rev-vdW-DF2 predicts that the cyclic adsorbate cyclo[C(CH$_2$CH$_3$)CH$_2$CH$_2$CH$_2$CHCH] on a Ru(10-11) slab has a shortest bond from adsorbate C to surface Ru of 2.16 Å, a shortest bond from adsorbate H to surface Ru of 1.90 Å, a longest C-C bond length within the adsorbate of 1.54 Å and a longest C-H bond length within the adsorbate of 1.18 Å.